Calculated properties

| Formula | Space group | System | Method | Result |
|---|---|---|---|---|
| OsO<sub>4</sub> (osmium(VIII) oxide) | I-42m, tetragonal | at p = 2 GPa | SCAN+rVV10 | theoretical smallest direct gap 3.403 eV |
| SiSn<sub>3</sub>O<sub>8</sub> | C2/m, monoclinic | - | DFT-PBEsol | theoretical smallest direct gap 1.271 eV |
| SrCaZn2Cl8 | I-4 | +1.8% shear strain between [001] and [110] | DD-PBE0 | theoretical smallest direct gap 7.356 eV |
| K<sub>3</sub>P (tripotassium phosphide) | P6<sub>3</sub>/mmc, hexagonal | - | DFT (LDA) | theoretical smallest direct gap 0.414 eV |
| Li5CuO2Te | P4/mmm | - | QSGW | theoretical smallest direct gap 3.340 eV |
| XeBr<sub>2</sub> (xenon(II) bromide) | I4/mmm, tetragonal | - | MGGAC | theoretical smallest direct gap 3.094 eV |
| SnCdSe2 | P63mc | - | sX-LDA | theoretical smallest direct gap 0.702 eV |
| Na<sub>3</sub>GaP<sub>2</sub>O<sub>8</sub> | C2/m, monoclinic | at the lattice parameters of Na<sub>3</sub>InP<sub>2</sub>O<sub>8</sub> | BLYP | theoretical smallest direct gap 3.998 eV |
| ScAlO<sub>3</sub> (scandium orthoaluminate) | P2<sub>1</sub>/m, monoclinic | (100) biaxial strain, ε<sub>∥</sub> = +3%, ε<sub>⊥</sub> = 0 | SCAN0 | theoretical smallest direct gap 7.611 eV |
| LaO<sub>2</sub> | C2/m, monoclinic | - | DFT (LDA) | theoretical smallest direct gap 3.746 eV |
| Al<sub>3</sub>PAsSb | C222<sub>1</sub>, orthorhombic | - | DFT-HSE06 | theoretical smallest direct gap 1.845 eV; hole mass (harmonic mean over directions) 0.330 m_e |
| Bi<sub>3</sub>S<sub>3</sub>O<sub>2</sub> | I4/mmm, tetragonal | - | HSEsol | theoretical smallest direct gap 0.772 eV |